- BiSbTe3 (P2/m), Li on Sb's site, an ordered alloy: HSE06 distance from the Li atom to its nearest neighbour, Te (charge -2) 2.90 Å, displacement of the Li atom from the lattice site (charge -2) 0.10 Å